First-principles data

Formula; Case; Method; Density of states within about 0.2 eV of the Fermi energy [states/eV per atom]; Average band velocity magnitude at EF [10⁵ m/s]
B1 scandium antimonide; +0.5% isotropic strain within the (110) plane; DFT (LDA); 0.186; 6.740